DFT results

According to r2SCAN ΔSCF, Se on P's site in zinc-blende InP in F-43m (charge +1, atom: P with 4 In at 2.53 to 2.57 Å, 4.2 Å from the defect) (remark: such values missed their lab check, which had only other elements; one k-point can split like atoms by about 0.3 eV) has a core-level P 2p binding-energy shift (relative to the perfect crystal) of 0.28 eV, an initial-state part of the P 2p shift (relative to the perfect crystal) of 0.29 eV and a final-state (screening) part of the P 2p shift (relative to the perfect crystal) of -0.01 eV.
At the HSE06 ΔSCF on r2SCAN geometries level, a missing gallium atom next to gallium-site cadmium in zinc blende GaP in No. 216 (charge -2, atom: P with 2 Ga at 2.39 to 2.40 Å, 1 P at 2.45 Å and 1 Cd at 2.76 Å, 1.7 Å from the defect) (remark: such values missed their lab check, which had only other elements; one k-point can split like atoms by about 0.3 eV) shows a core-level P 2p binding-energy shift (relative to the perfect crystal) of -0.27 eV.